First-principles data

Within r2SCAN+U, Na5Ti3O8 (F222) (remark: the magnetic order is undecided) is found to have a net magnetic moment μ of 0.06 μB/atom. Within r2SCAN meta-GGA, tetragonal MgNa$_{2}$Sb$_{2}$ (P4/mbm) is found to have a net magnetic moment μ of 0.00 μB/atom. orthorhombic EuLiSb (Pnma) was studied in GGA-PBE, where its net magnetic moment μ equals 2.33 μB/atom. Within PBE+U, orthorhombic Fe$_{2}$OCl$_{4}$ (Cmc2$_{1}$) is found to have a net magnetic moment μ of 0.00 μB/atom.